Computed values

[B3LYP-D4/C-PCM] GeH₂(SiH₃)-H in aqueous solution, pre-attack state, target bond denoted by the dash: r(Ge–H_leaving) = 1.542 Å
[B3LYP-D4/C-PCM] first intermediate in the aqueous cleavage of the Ge-H bond of Ge(SiH3)2(OH)-H (a cluster model of SiGe) by OH⁻, 3 further explicit waters, etchant at 1 mol/L, associative path; at this point: adduct: r(Ge–H_leaving) = 1.539 Å